Calculated properties

ThCu₂H₂ (P6/mmm, #191)
functional: DFT (r2SCAN)
density of states within about 0.2 eV of the Fermi level: 0.468 states/eV per atom

MnCrF₄ (Cmmm, #65)
functional: DFT-PBEsol
density of states at the Fermi level: 0.369 states/eV per atom
spin polarisation near the Fermi level: -100 %
largest spin moment on one atom: 4.483 μB